Calculated properties

| compound | space group | method | volume [Å³ per atom] |
|---|---|---|---|
| K<sub>2</sub>TiOs<sub>3</sub>O<sub>12</sub> | C2 | DFT-r2SCAN | 14.4 |